Computed values

At the r2SCAN+rVV10, for the best-conducting or the mean polarisation level, K2Cu3Se3 (C2/m) shows a lowest plasmon energy (best-conducting or mean polarization) of 1.50 eV.
According to r2SCAN+rVV10, for the best-conducting or the mean polarisation, trigonal CaY3Te3I2 (P3m1) (remark: above a zero of ε1 at 2.00 eV that is too damped to count) has a lowest plasmon energy (best-conducting or mean polarization) of 15.65 eV.
According to r2SCAN, for the best-conducting or the mean polarisation, orthorhombic NaMo3O8 (Amm2) has a lowest plasmon energy (best-conducting or mean polarization) of 2.38 eV.
At the r2SCAN+rVV10, for the best-conducting or the mean polarisation level, monoclinic Mg4Zr7N11 (C2/m) shows a lowest plasmon energy (best-conducting or mean polarization) of 1.96 eV.
According to r2SCAN, for the best-conducting or the mean polarisation, rock salt HfN (Fm-3m) has a lowest plasmon energy (best-conducting or mean polarization) of 3.57 eV.
At the r2SCAN, for the best-conducting or the mean polarisation level, orthorhombic Pd2Al2GeSi (Pnma) (remark: above a zero of ε1 at 2.13 eV that is too damped to count) shows a lowest plasmon energy (best-conducting or mean polarization) of 16.88 eV.
According to PBEsol, for the best-conducting or the mean polarisation, orthorhombic Nb2ON2F (Cmmm) (wavelength: 633, thickness: 10) has a lowest plasmon energy (best-conducting or mean polarization) of 1.78 eV.
According to r2SCAN, for the best-conducting or the mean polarisation, hexagonal Ca2Y6SbSe7 (P6_3/mmc) (remark: above a zero of ε1 at 1.94 eV that is too damped to count) has a lowest plasmon energy (best-conducting or mean polarization) of 16.14 eV.
At the r2SCAN, for the best-conducting or the mean polarisation level, cubic SrLa3Te4 (Pm-3m) (remark: above a zero of ε1 at 1.89 eV that is too damped to count) shows a lowest plasmon energy (best-conducting or mean polarization) of 6.92 eV.
At the r2SCAN, for the best-conducting or the mean polarisation level, TiTa3N4 (Pm-3m) shows a lowest plasmon energy (best-conducting or mean polarization) of 4.00 eV.
According to r2SCAN, for the best-conducting or the mean polarisation, cubic VRe (Pm-3m) (remark: above a zero of ε1 at 0.43 eV that is too damped to count) has a lowest plasmon energy (best-conducting or mean polarization) of 12.39 eV.
At the r2SCAN, for the best-conducting or the mean polarisation level, rhombohedral Ca3Sc2S5 (R-3m) shows a lowest plasmon energy (best-conducting or mean polarization) of 1.81 eV.